Calculated properties

| crystal | system | method | remark | IR intensity per cell from the dynamic dipole normal to the surface [km/mol] |
|---|---|---|---|---|
| a-SiO2 (4.1 OH/nm²) | band of the antisymmetric Si-O stretch of OH bonded to Si (mixed with the bend of OH bonded to Si; Si-O stretch of OH bonded to Si; one mode per cell), 1.5 nm² cell | rev-vdW-DF2 | not checked against measurements; one small patch, and a learned potential made the glass | 0.0 |